| Crystal | Symmetry | Case | Method | Remark | E$_{f}$ [eV/atom] |
|---|---|---|---|---|---|
| In$_{4}$BiSe$_{3}$ | I4/mmm, tetragonal | - | DFT-r2SCAN | - | -0.4 |
| RuIn3 | P42/mnm | - | rSCAN | doubtful: it includes the strain energy of another functional's geometry | -0.2 |
| BaCuSbTe3 | P21/m | - | MACE-MPA-0 (machine-learned potential) | - | -0.7 |
| NpCo$_{2}$ | R$\bar{3}$m, rhombohedral | - | DFT-PBEsol | - | 0.0 |
| CuIn$_{4}$AlTe$_{8}$ | P$\bar{4}$2m, tetragonal | - | DFT-r2SCAN | - | -0.4 |
| KNiSbBr$_{2}$Cl$_{4}$ | C2, monoclinic | - | DFT-r2SCAN | - | -1.2 |
| HfZn$_{3}$Ga$_{3}$ | R$\bar{3}$m, rhombohedral | - | DFT-HSE06 | - | -0.2 |
| In$_{3}$Ga$_{3}$Al$_{4}$P$_{6}$Sb$_{4}$ | Cm, monoclinic | - | DFT-r2SCAN | - | -0.3 |
| C$_{6}$F$_{4}$BrNO | P2$_{1}$, monoclinic | - | r²SCAN+D3(BJ) | - | -0.5 |
| In$_{5}$P$_{2}$Sb$_{3}$ | Imm2, orthorhombic | - | DFT-PBEsol | - | -0.1 |
| Nb3Ir4Ge4 | Immm | - | DFT-r2SCAN | - | -0.4 |
| Zr$_{3}$NbGa$_{2}$C$_{2}$ | P$\bar{3}$m1, trigonal | P$\bar{3}$m1 configuration, 17% heteroatomic pairs | OFR2 | doubtful: it includes the strain energy of another functional's geometry | -0.8 |
| Hf3TaSe7Te | P3m1 | - | TM | doubtful: it includes the strain energy of another functional's geometry | -1.2 |
| PbZn$_{2}$S$_{3}$ | P3m1, trigonal | - | MACE-MPA-0 (machine-learned potential) | - | -0.6 |
| Sr$_{2}$CN$_{2}$F$_{2}$ | P$\bar{3}$m1, trigonal | - | PET-MAD-S 1.6 (machine-learned potential) | - | -2.4 |
| Fe$_{3}$Rh$_{2}$ | P4/mmm, tetragonal | - | DFT (LDA) | doubtful: it includes the strain energy of another functional's geometry | 0.1 |